DFT results

We ran MACE-MPA-0 (machine-learned potential) on PtNiGe2 (Pmc21) (+1.2% biaxial strain parallel to (001)) and found that its energy difference ΔE with respect to the unstrained lattice is 1.731 meV per atom and its mean biaxial stress (tension positive) is 1.510 GPa.
We ran PBE+D3 on trigonal Se (under biaxial strain of +3.6% in the (11-20) plane, other dimensions fixed) and found that its energy difference ΔE with respect to the unstrained lattice is 12.04 meV per atom and its mean biaxial stress (tension positive) is 2.309 GPa.
When CdZn3Se3Te (Cm) (under uniaxial strain of -3.6% in the [010] direction) is calculated with MACE-MPA-0 (machine-learned potential), the energy difference ΔE with respect to the unstrained lattice is 5.754 meV per atom and the uniaxial stress (+ tensile, − compressive) is -1.938 GPa.
We ran DFT (r2SCAN) on a sheet of MgSnS2 (+1% uniaxial strain along a shortest lattice vector) and found that its energy difference ΔE with respect to the unstrained lattice is 0.377 meV per atom and its uniaxial stress (tension positive) is 0.359 N/m.
We ran DFT (PBEsol) on Ni2GeSi (Pmn21) (+3% biaxial strain parallel to (001)) (remark: doubtful) and found that its energy difference ΔE with respect to the unstrained lattice is 17.14 meV per atom.
We ran PET-OMat-S (machine-learned potential) on PtFeNi6 (Fm-3m) (+1.5% biaxial strain parallel to (001)) and found that its energy difference ΔE with respect to the unstrained lattice is 3.765 meV per atom and its mean biaxial stress (tension positive) is 3.351 GPa.
We ran DFT (PBEsol) on In2AlGaO6 (R3) (under biaxial strain of +2% in the (0001) plane, other dimensions fixed) and found that its energy difference ΔE with respect to the unstrained lattice is 12.19 meV per atom and its mean biaxial stress (tension positive) is 9.182 GPa.
When FeNiB2 (P21/m) (under uniaxial strain of +0.75% in the [100] direction) is calculated with MACE-MPA-0 (machine-learned potential), the energy difference ΔE with respect to the unstrained lattice is 0.433 meV per atom and the uniaxial stress (+ tensile, − compressive) is 2.304 GPa.
We ran PET-MAD-S 1.6 (machine-learned potential) on Ga3Al3NAs5 (Pm) ([001] axis strained by +2.4%, remaining dimensions unchanged) and found that its energy difference ΔE with respect to the unstrained lattice is 5.376 meV per atom and its uniaxial stress (+ tensile, − compressive) is 3.509 GPa.
When cubic perovskite PbSnO3 (under uniaxial strain of +2% in the [001] direction) is calculated with DFT (PBEsol), the energy difference ΔE with respect to the unstrained lattice is 3.655 meV per atom and the uniaxial stress (+ tensile, − compressive) is 4.457 GPa.
We ran MEAM (force field) on MnCoNi6 (P4/mmm) (-0.8% biaxial strain parallel to (001)) and found that its energy difference ΔE with respect to the unstrained lattice is 1.040 meV per atom and its mean biaxial stress (tension positive) is -1.898 GPa.
When Ti4Nb4C5 (Cm) (+1.2% biaxial strain in the (001) plane) is calculated with PET-OMat-S (machine-learned potential), the energy difference ΔE with respect to the unstrained lattice is 4.403 meV per atom and the mean biaxial stress (tension positive) is 4.440 GPa.